Calculated properties

formula	space group	functional	result
AgAl3As2Te2	P-4m2	r2SCAN+rVV10	energy separation between the highest and second-highest valence bands at the VBM k-point 1.43 eV; smallest energy separation to the next band among states near the valence band maximum 0.00 eV; depth of the highest opposite-spin valence state below the valence band maximum 0.00 eV
MgZn3Te4	I-42m	a calculation of effective masses (r2SCAN on HSE06's structure, without spin-orbit coupling)	energy separation between the highest and second-highest valence bands at the VBM k-point 0.00 eV
In2Se5	C2/c	a calculation of effective masses (r2SCAN on HSE06+D3's structure, without spin-orbit coupling)	energy separation between the highest and second-highest valence bands at the VBM k-point 0.01 eV
BaSr2Nb2O8	R-3m	a calculation of effective masses (r2SCAN on HSE06's structure, without spin-orbit coupling)	energy separation between the highest and second-highest valence bands at the VBM k-point 0.11 eV
Ba3MoO6	P2_1/c	a calculation of effective masses (r2SCAN on HSE06's structure, without spin-orbit coupling)	energy separation between the highest and second-highest valence bands at the VBM k-point 0.04 eV
ordered ZnTe0.75Se0.25	R3m	a calculation of effective masses (r2SCAN on HSE06's structure, without spin-orbit coupling)	energy separation between the highest and second-highest valence bands at the VBM k-point 0.00 eV
Al4SiC4	P6_3mc	a calculation of effective masses (r2SCAN on HSE06's structure, without spin-orbit coupling)	energy separation between the highest and second-highest valence bands at the VBM k-point 0.00 eV
TaSbO4	Pnna	a calculation of effective masses (r2SCAN on HSE06's structure, without spin-orbit coupling)	energy separation between the highest and second-highest valence bands at the VBM k-point 0.24 eV